Computed values

formula	symmetry	theory	result
Cs2GaTiBr6	Immm	r2SCAN+U+rVV10	m_e* 5.00 m_0
Mn3Pd2Au3	P-62m	DFT (r2SCAN)	ρλ along the worst axis 21.1 ×10⁻¹⁶ Ω m²
LaAcRh4	F-43m	DFT (r2SCAN)	orbital-resolved DOS at E_F for La 5d (eV⁻¹ per La atom) 0.20; orbital-resolved DOS at E_F for La 4f (eV⁻¹ per La atom) 0.032; orbital-resolved DOS at E_F for Ac 6d (eV⁻¹ per Ac atom) 0.19; orbital-resolved DOS at E_F for Ac 5f (eV⁻¹ per Ac atom) 0.053; orbital-resolved DOS at E_F for Rh 4d (eV⁻¹ per Rh atom) 0.45
SrPb2CrF8	P-1	r2SCAN+U	avg. spin mag. moment per Cr (own + induced) 4 μ_B
InGeF7	P21	DFT (r2SCAN)	5s-projected electron count per In site in the occupied bands 0.4; normalized first moment of the occupied In 5s projected density of states about the VBM -5.01 eV; 5p-projected electron count per In site in the occupied bands 0.5; normalized first moment of the occupied In 5p projected density of states about the VBM -3.33 eV; 4s-projected electron count per Ge site in the occupied bands 0.5; normalized first moment of the occupied Ge 4s projected density of states about the VBM -7.09 eV
C8H4BrNO3	Pna21	r2SCAN+rVV10	m_e* 2.80 m_0
RbTaBr6	F-43m	r2SCAN with spin–orbit coupling	spin-orbit-induced spin splitting in the valence band 0.00 meV; magnitude of the conduction-band spin splitting 0.00 meV
Sb3Br2F16	C2/c	r2SCAN+rVV10	mean atoms-in-molecules (AIM) charge on Sb 3.38 e; mean atoms-in-molecules (AIM) charge on Br 0.47 e; mean atoms-in-molecules (AIM) charge on F -0.69 e
La3CuCo2O9	P-3c1	r2SCAN+U	atomic volume 11.6 Å3/atom
K4MnBr6	R-3c	r2SCAN+U+rVV10	m_e* 0.41 m_0
NaMgScCl6	P-31c	r2SCAN+rVV10	m_e* (DOS) 27 m_0; conduction band effective density of states N_c at 300 K 3.6e+21 cm^-3; energy offset of the second conduction band from the first 0.00 eV; hole effective mass 3.3 m_0; effective hole mass for density of states calculations 9.0 m_0; N_v at 300 K 6.8e+20 cm^-3
La2Pd	Pnma	DFT (r2SCAN)	intensity reflection coefficient at 450 nm 49 %; intensity reflection coefficient at 550 nm 58 %; intensity reflection coefficient at 633 nm 62 %; intensity reflection coefficient at 650 nm 63 %